Simulation summary

- Zr₄SiC (space group Imma, orthorhombic), biaxially strained by +1.6% in the (001) plane: PBEsol d_max from Si to its first coordination shell 2.568 Å, out-of-plane strain ε_⊥ for the (001) orientation -1.922 %